Within RPBE//rev-vdW-DF2, the reaction Ni(CH2CHCH2)(Cp)* → Ni(CH2CHCH2)* + (Cp)* on Ni/Si-terminated NiSi(111) precovered with 5.2 Cl per nm² (surface cell area 1.16 nm²) (remark: the saddle has no imaginary mode on a rigid slab; the layer rearranges into a higher form than its reference, and a lower one may exist; the search may have missed a lower arrangement of the layer; the clean surface was searched harder than the layer; DFT didn't follow the whole path; it binds differently on the clean surface; the clean surface's value is doubtful) is found to have an energy of the transition state less that on the clean surface, both relative to the gas of 2.29 eV.

Within r²SCAN+rVV10//rev-vdW-DF2, H elimination from adsorbed SiH₃Cl to adsorbed SiH₂Cl on Si-terminated IrSi(011) (lattice axes b < a < c) carrying 10.2 F/nm² (surface cell area 1.57 nm²) (remark: the same calculation in rev-vdW-DF2 missed its lab check on clean surfaces' barriers; the surface itself rearranges; the layer rearranges into a lower form than its reference; an adsorbed state may be short-lived; it may split as it lands; the layer has a lower arrangement that the search missed; the saddle has no imaginary mode on a rigid slab; counts from the reactant's rearranged layer; the top may be too high, as its layer is in a higher form than the reactant's; the search may have missed a lower arrangement of the layer; may include a further rebuilding of the surface; DFT didn't follow the whole path) is found to have an activation barrier from the adsorbed reactant of 0.03 eV.

The Si–vacancy complex (Si_Zr–V_O) in monoclinic ZrO₂ (P2₁/c) (q = +1, S = 1/2, 3-fold coordinated O site with a mean Zr–O distance of 2.09 Å, approximate C1 symmetry) was studied in hybrid DFT (HSE06) (remark: this charge is never the stable one), where its net spin on all the O atoms equals 0.31 electrons, its net spin on all the Si atoms equals 0.01 electrons and its net spin on all the Zr atoms equals 0.68 electrons.

Within r²SCAN+rVV10, the reaction Ge-S + NH3 → Ge-NH2 + H-S of one molecule with one Ge-S bond in GeS₂ (amorphous) (one bond chosen as representative, 2.22 Å long, coordination 4 S at the attacked Ge and 2 Ge at the leaving S, angle at that S 100°) (remark: a learned potential made the glass; other bonds change too) is found to have a zero-point correction to the energy of the molecule beside the bond before it reacts (relative to the free gas and the empty glass) of 0.13 eV and a zero-point correction to the reaction energy (from the free gas and the empty glass) of 0.00 eV.

Within r²SCAN on r²SCAN+rVV10 geometries, the reaction Si-C + HBr → Si-Br + H-C of one molecule with one Si-C bond in silicon oxycarbide (amorphous, 9 at% C, 0 at% H, model formula Si₄₂C₁₀O₆₄) (reaction at the bond whose TS lies lowest of those examined) (remark: barely checked against measurements; the glass is a bond-switching model; probably about 0.2 eV too low, to judge by coupled cluster on molecules; the molecule may have easier ways to react) is found to have an activation barrier (from the molecule's lowest state beside the bond) of 1.38 eV.

Within PBEsol at r²SCAN's lattice, the C–C complex (C_Si–C_Si) in 4H-SiC (polytype 4H, defect charge +1, local symmetry C1) is found to have a mean distance from C to 3 C neighbours (for the defect's C with the shorter distance to its nearest C) of 1.532 Å and a bond length C-C (the 4th shortest at the defect) of 1.563 Å.

Within r²SCAN ΔSCF on r²SCAN+rVV10 geometries, a C atom (bonded to H and 2 C; C-C 1.37 to 1.43 Å) of intact adsorbed Ru(EtCp)2 on uncovered (100) face of Si₀.₅Ge₀.₅, reconstructed into asymmetric dimers with primitive (2×2) periodicity (θ = 0.82 nm⁻²) (remark: its lab check passed, but had no case like this; one random arrangement of the alloy; partly dissociated, with a bond stretched by over 18%; less sure, as electrons probably drifted into a level that the hole pulls down) is found to have a core-level C 1s binding energy (from the vacuum level of the adsorbate-free surface, calibrated to one measured line) of 289.15 eV.

Within PBEsol ΔSCF on r²SCAN+rVV10 geometries, a C atom (bonded to 3 H and C) of intact adsorbed Si(nPr)(OMe)3 on clean TiN(100) surface (θ = 0.56 nm⁻²) (remark: its lab check passed, but had no case like this; the hole is probably overscreened in this small cell) is found to have a core-level C 1s binding energy (from the Fermi level, calibrated to one measured line) of 286.11 eV.

Within LAK on r²SCAN geometries, an O atom (bonded to 1 In, 1 Ga and 1 Zn at 1.85 to 2.09 Å) in In-Ga-Zn oxide (amorphous, 2:3:1 metal atomic ratio) (sample 3, generated by quenching, no defect introduced) (remark: such values missed their lab check; a learned potential made the glass) is found to have a quadrupole coupling C_Q of ¹⁷O of 4.45 MHz.

Within RPBE on r²SCAN geometries, Cr on V's site in V2N (P-31m) is found to have a magnetic moment of Cr of 0.42 μB.

Within DFT (r2SCAN), WC (P-6m2) (WC-type structure, under a constant hydrostatic tension of 2 GPa, in tension along [0001], other stresses relaxed, stress and strain counted from the hydrostatic state) (remark: not checked against measurements; in r2SCAN an instability sets in before the peak) is found to have an ideal tensile strength (first peak of the true stress) of 110.0 GPa and an engineering tensile strain at the peak stress of 27.5 %.

The C–H complex (C_O–Hᵢ) in cubic In₂O₃ (μ_tot(q = 0) = 1 μB, μ_tot(q = -1) = 0 μB) was studied in DD-r²SCAN (remark: one charge is never the lowest (negative U)), where its mass-weighted displacement ΔQ between the charge states (0/-1) equals 3.12 amu^½ Å and its largest displacement of an atom between the charge states (0/-1) equals 0.51 Å.

Within LAK ΔSCF on r²SCAN geometries, an O atom (neighbours Ga at 1.92 Å (which has 4 O), Ga at 1.92 Å (4 O), Zn at 2.04 Å (5 O), Zn at 2.08 Å (4 O)) in a-GaZnO (Ga:Zn = 1:1) (sample 3, generated by quenching, no defect introduced) (remark: not checked against measurements; a learned potential made the glass) is found to have a core-level O 1s binding-energy shift (relative to its element's mean in the defect-free film) of 0.39 eV.

Within binary-encounter-Bethe (BEB) theory on G0W0 levels//ωB97X-D3(BJ), gaseous Ga(MeCp)Me (name: methyl(methylcyclopentadienyl)gallium) (remark: not checked against measurements) is found to have an electron energy at the peak of the ionization cross section of 70 eV.

Within DD-r²SCAN + one-dimensional multiphonon theory with HSE06 coupling, a Ga antisite on the As site (Ga_As) in gallium arsenide GaAs (μ_tot(q = -1) = 1 μB, μ_tot(q = -2) = 0 μB) (remark: from an extrapolated curve; other routes probably dominate; such values missed their lab check badly, and real capture can be far faster) is found to have a direct multiphonon capture cross-section at 300 K (hole capture at charge -2) of 3e-20 cm².

a shorted capacitor of polar (Pca21) ZrO2 (001) between W(110) electrodes (8 cation planes thick, bcc W strained to fit the film, abrupt single-domain model, polarization counted from cubic fluorite, with 1 O removed for each outermost cation at its top interface) was studied in spin-polarized r²SCAN+rVV10 on geometries relaxed without spin (remark: not checked against measurements), where its energy difference between the polarities (polarized up minus down) equals 0.43 J/m².